* P63/mmc Mo2GaC(0001) on Fm-3m K2S(111): r2SCAN+rVV10 shortest interfacial contact distance 2.72 Å, interface dipole potential 4.04 eV
* AlSc gate on a-ZrO<sub>2</sub>: r2SCAN with HSE06 band edges (remark: a learned potential made the glass; doubtful) Φ<sub>Bp</sub> 4.23 eV
* Ge(110)/InGaO<sub>3</sub>(11-20): r2SCAN+rVV10 with HSE06 band edges VBM of Ge relative to InGaO<sub>3</sub> 3.26 eV, CBM of Ge relative to InGaO<sub>3</sub> 0.630 eV
* Sr<sub>2</sub>Ta<sub>2</sub>O<sub>7</sub>(010)/BaSrTi<sub>2</sub>O<sub>6</sub>(100) [perovskite (110)]: r2SCAN+rVV10 with HSE06 band edges VBM of Sr<sub>2</sub>Ta<sub>2</sub>O<sub>7</sub> relative to BaSrTi<sub>2</sub>O<sub>6</sub> -0.845 eV, CBM of Sr<sub>2</sub>Ta<sub>2</sub>O<sub>7</sub> relative to BaSrTi<sub>2</sub>O<sub>6</sub> 0.207 eV
* cubic LaAlO<sub>3</sub>(110) with a NbO(110) overlayer: r2SCAN+rVV10 with HSE06 band edges (remark: this method failed a lab check: a barrier's change between two metals on one substrate) Φ<sub>Bn</sub> 0.613 eV, Φ<sub>Bp</sub> 4.26 eV
* Sc<sub>4</sub>Pb<sub>2</sub>O (No. 139): r2SCAN+rVV10 r2SCAN+rVV10 work of adhesion W<sub>ad</sub> with Al(111) 1.61 J m⁻², interface energy with Al(111) (r2SCAN+rVV10) 0.38 J m⁻², r2SCAN+rVV10 wetting ratio with Al(111) 0.734
* I4/mcm Fe2B(101) on R3m GeTe(11-20): r2SCAN+rVV10 with HSE06 band edges (remark: this method failed a lab check: a barrier's change between two metals on one substrate) Φ<sub>Bn</sub> 0.650 eV
* Ge(111) with a PtGe<sub>2</sub> overlayer: DFT-r2SCAN interface energy per unit area 0.942 J m⁻²
* Ge–GaAs<sub>0.75</sub>P<sub>0.125</sub>Sb<sub>0.125</sub> heterointerface on a (110) GaAs substrate: HSE06 with spin–orbit coupling VBM of Ge relative to GaAs<sub>0.75</sub>P<sub>0.125</sub>Sb<sub>0.125</sub> 0.429 eV, calculated band gap E<sub>g</sub> of Ge 0.711 eV, calculated band gap E<sub>g</sub> of GaAs<sub>0.75</sub>P<sub>0.125</sub>Sb<sub>0.125</sub> 1.19 eV
* Ba<sub>2</sub>ZrO<sub>4</sub>(001)/PbTe(100): r2SCAN+rVV10 with HSE06 band edges VBM of Ba<sub>2</sub>ZrO<sub>4</sub> relative to PbTe -1.54 eV, CBM of Ba<sub>2</sub>ZrO<sub>4</sub> relative to PbTe 2.69 eV
* GaN/a-Zr<sub>0.9</sub>Sc<sub>0.1</sub>O<sub>1.95</sub> interface: DFT-r2SCAN (remark: a learned potential made the glass) ρ (insulator) 5.05 g/cm³, ε<sub>∞</sub> of the gate dielectric 4.45
* Ca<sub>3</sub>BiN(110)/TiCoSb(110): r2SCAN+rVV10 with HSE06 band edges VBM of Ca<sub>3</sub>BiN relative to TiCoSb 0.296 eV, CBM of Ca<sub>3</sub>BiN relative to TiCoSb -0.395 eV